DFT results

AlGa3PAs3 in Amm2, neutral As_i, 32-atom cell by LDA (remark: doubtful) => net spin moment of the cell 0.333 μB, largest spin moment on one atom 0.096 μB